Computed values

compound, symmetry, system, measured, functional, result
BaOs4Sb12, Im-3, -, -, DFT-r2SCAN, formation energy per atom -0.2 eV/atom
HgInGaS4, I-4, -, HgInGaS4 (hexagonal): band gap = 2.3 eV, DFT-HSE06, theoretical E_gap 2.4 eV
Hf4CN3, R-3m, -, -, r²SCAN+rVV10, crystal density 13.56 g/cm3; energy relative to competing phases 23 meV per atom; atomisation energy per atom 7.90 eV/atom; density of states at the Fermi level 0.26 per eV per atom
MgV3O7, Pnma, "(010) surface, on: anion", -, r²SCAN+U, ΔE_H* (anion site) -0.71 eV